SnSe (Pmn21) was studied in r²SCAN, where its largest principal effective mass of holes equals 4.23 m_e, its energy separation to the next band at the valence band maximum equals 0.09 eV, its closest approach in energy of the next band to the lowest conduction band in the vicinity of the CBM equals 0.24 eV, its smallest energy separation to the next band among states near the valence band maximum equals 0.00 eV and its heavier-carrier mean m* equals 0.64 m_e. In the lab, SnSe (orthorhombic, distorted NaCl, Pnma) shows a hole mass of 0.15 m_e.